Mo3Si (trimolybdenum silicide) (Pm-3n, #223), osmium-for-silicon substitution (OsSi), Δμ_i ≤ 0 and vacancy E_f ≥ 0 as the only bounds on the rich limits, no limits from other compounds | PBEsol on r²SCAN geometries (remark: not checked against measurements) | dissolution energy of Os from bulk Os (Mo-rich): 0.53 eV | dissolution energy of Os from bulk Os (Si-rich): 2.01 eV